{"compound": "Ni₂CuSn", "space_group": "Ama2", "system": "(100)-oriented surface, 6.5 Å thick", "method": "DFT-PBE", "specific surface energy [J/m2]": 1.15}
{"compound": "Ru₅Pt", "space_group": "Pmmn", "system": "nickel substitutional on ruthenium (next to 1 Pt and 11 Ru), dopant: Ni, 5%", "method": "DFT-PBEsol", "density of states N(E) averaged over approximately EF ± 0.4 eV [states/eV per atom]": 0.995}
{"compound": "GaAlAs₂", "space_group": "R3m", "system": "tin substitutional on gallium (site 2 of 2), dopant: Sn, 12.5%", "method": "DFT-PBEsol", "computed largest energy gap near the Fermi level [eV]": 0.633, "computed highest occupied to lowest unoccupied eigenvalue gap [eV]": 0.000}
{"compound": "CsK₃", "space_group": "P4/mmm", "system": "(110)-oriented surface, 7.6 Å thick", "method": "DFT (LDA)", "vacuum work function [eV]": 1.10}